## In₂AgCuSe₄ [I-4, #82]
rev-vdW-DF2 results
energy of mixing from CuInSe2 and AgInSe2 in the I-42d structure: 2.951 meV/atom